Calculated properties

niobium arsenide (NbAs) (No. 109), freestanding 0.68 nm thick membrane with (112) surface orientation, made, 6-atomic-layer slab with inequivalent surfaces, ordered N overlayer adsorbed on the Nb-terminated top at a coverage of 3.2 atoms nm⁻², current in the [1-10] direction at 300 K, from atomic-sphere projections by DFT (r2SCAN) (remark: magnetic here, unlike the bulk, perhaps spuriously; functionals differ widely on its moments; very sensitive to the Fermi level) → fraction of the ballistic conductance carried by layer 6 from the top (As) 4.2 %